First-principles data

GW (G0W0 from PBE) predicts that PbSnTi2O6 [No. 123] has a calculated E_gap of 2.21 eV.

MACE-MPA-0 (machine-learned potential) gives Zn3Al2Ge3N8 [No. 6] (-2.4% [100] uniaxial strain) a cell volume per atom of 12.2 Å³ per atom.

PBE predicts that fluorite-type CoSi2 [Fm-3m] (remark: without LO-TO splitting) has a highest Γ-point phonon frequency of 332 1/cm.

PBE predicts that trigonal tellurium [No. 152] (+0.75% biaxial strain parallel to (10-10)) has a min. optical phonon freq. at Γ (imag. as negative) of 79.93 1/cm.

PBEsol gives alpha-GeTe [R3m] (+1.5% uniaxial strain along [11-20]) a min. optical phonon freq. at Γ (imag. as negative) of 55.16 1/cm.

PBE gives Ba4PbTi5O15 [No. 123] (+1.5% biaxial strain parallel to (001)) a cell volume per atom of 13.1 Å³ per atom.

PBEsol gives Ta3CN2 [No. 44] a unit-cell parameter a of 5.822 Å, a unit-cell edge length b of 9.003 Å, a unit-cell parameter c of 5.257 Å, a density ρ of 14.05 g/cm³, a mean NN distance of 2.086 Å and a shortest Ta–neighbor distance in the first coordination shell of 2.036 Å.

MACE-MPA-0 (machine-learned potential) gives CaCd2ZnO4 [No. 38] a modulus of rigidity (Hill average) of 19.86 GPa and an isotropic Young's modulus in the Voigt–Reuss–Hill (VRH) scheme of 55.31 GPa.

PBE gives ordered Ge0.125Si0.875 [No. 115] a hole effective mass (harmonic mean over directions) of 0.201 m_0.

PBEsol predicts that TaW [Cmmm] (-4.5% uniaxial strain along [010], other dimensions held) has a min. optical phonon freq. at Γ (imag. as negative) of 138.4 1/cm.

PBEsol gives anti-CdCl2-type dicesium oxide (under 2 GPa) an electron band mass of 0.33 m_0.

PBE+D3 predicts that InAl2As3 [No. 156] has a cell volume per atom of 24.9 Å³ per atom.